Simulation summary

IrNb (101) [P4/mmm, no. 123], 6.9 Å slab; rVV10 (remark: doubtful: it includes the strain energy of another functional's geometry); specific surface energy: 2.6 J/m²
HfPo (11-20) [P6_3/mmc, no. 194], 7.4 Å slab; GGA-PBEsol; specific surface energy: 0.8 J/m²
LiZrSe2 [P-3m1], (10-10) surface, 9.6 Å film; PET-OMAD-S (machine-learned potential); specific surface energy: 0.6 J/m²
AlGa2Ca (001) [Pnma, no. 62], 11.2 Å slab; HSE (remark: doubtful: it includes the strain energy of another functional's geometry); specific surface energy: 0.9 J/m²
Al2BAs3 [Imm2], (010) surface, 17.1 Å film; HSE12 (remark: doubtful: it includes the strain energy of another functional's geometry); specific surface energy: 1.1 J/m²
NpAs [Fm-3m], (001) surface, 8.6 Å film; PET-OMat-S (machine-learned potential); specific surface energy: 0.8 J/m²
NbCo6Al5 [Cmmm], (010) surface, 12.2 Å film; r²SCAN (remark: doubtful: it includes the strain energy of another functional's geometry); specific surface energy: 2.2 J/m²
Al2Pd5Y (100) [I4/mmm, no. 139], 10.2 Å slab; GGA-PBEsol; specific surface energy: 1.7 J/m²
Au2InSb (110) [P4/mmm, no. 123], 11.2 Å slab; PBEsol+D3(BJ) (remark: doubtful: it includes the strain energy of another functional's geometry); specific surface energy: 1.0 J/m²
antiperovskite Cr3NAs (100), 5.3 Å slab; r2SCAN+rVV10 (remark: doubtful: the cells may be in different spin or electronic states, so their differences needn't come from the stated change); specific surface energy: 0.8 J/m²
Zn2HgSSe2 (010) [Imm2, no. 44], 6.1 Å slab; HISS (remark: doubtful: it includes the strain energy of another functional's geometry); specific surface energy: 0.4 J/m²
Ti5Fe4Ga [P4/mmm], (101) surface, 11.5 Å film; r²SCAN; specific surface energy: 2.7 J/m²
AgCo3Nb2 (010) [Ama2, no. 40], 4.1 Å slab; PET-OMat-S (machine-learned potential); specific surface energy: 1.9 J/m²
Ga3Al2N3P2 [R3m], (11-20) surface, 6.8 Å film; GGA-PBEsol; specific surface energy: 0.7 J/m²
Cu2I3 (010) [Cc, no. 9], 12.3 Å slab; BEEF-vdW (remark: doubtful: it includes the strain energy of another functional's geometry); specific surface energy: 0.2 J/m²
Ca3Mg2In3 [Immm], (010) surface, 9.8 Å film; r2SCAN+D3(BJ)-ATM (remark: doubtful: it includes the strain energy of another functional's geometry); specific surface energy: 0.7 J/m²
IrV2C (11-20) [P6_3/mmc, no. 194], 4.2 Å slab; PET-OMat-S (machine-learned potential); specific surface energy: 3.0 J/m²
CoIrMo2 (110) [P4/mmm, no. 123], 5.7 Å slab; MS0 (remark: doubtful: it includes the strain energy of another functional's geometry); specific surface energy: 3.4 J/m²
GaIn6Mg5 (001) [Immm, no. 71], 20.2 Å slab; r²SCAN; specific surface energy: 0.6 J/m²
Ru3Pt5 [P4/mmm], (110) surface, 3.8 Å film; DFT-LDA (remark: doubtful: it includes the strain energy of another functional's geometry); specific surface energy: 2.9 J/m²
Hf3P [Cmcm], (010) surface, 10.2 Å film; HSE (remark: doubtful: it includes the strain energy of another functional's geometry); specific surface energy: 2.0 J/m²
WCo4Al [P-3m1], (10-10) surface, 4.0 Å film; WC (remark: doubtful: it includes the strain energy of another functional's geometry); specific surface energy: 2.9 J/m²
MoNb4 (110) [I4/m, no. 87], 15.4 Å slab; HSE (remark: doubtful: it includes the strain energy of another functional's geometry); specific surface energy: 2.5 J/m²
Y2Se3 (001) [Fddd, no. 70], 6.0 Å slab; HSE; specific surface energy: 0.5 J/m²